Simulation summary

Task: estimate the r2SCAN result for the (001) surface of Gd2BiO2 [I4/mmm] (ending in Bi over Gd).
Answer: work function φ 5.01 eV

As measured, Cr5B3 (I4/mcm) has a work function of 2.74 eV (298 K).
Task: estimate the r2SCAN result for the (101) surface plane of Cr5B3 [I4/mcm, no. 140] (Cr termination above B and Cr).
Answer: work function φ 4.45 eV